Simulation summary

GGA-PBEsol run on AlAs, B substituting for As (B_As), neutral defect with 2 unpaired electrons (remark: its small supercell probably lowers the symmetry; rough, as its electronic state depends on the k-points; sensitive to a small gap between the defect's levels) finished: on-site force constant of B along the softest direction = 9.4 eV/Å², intermediate principal value of the onsite force-constant tensor Φii of the boron atom = 9.4 eV/Å², B self-force constant along the stiffest principal axis = 12.9 eV/Å²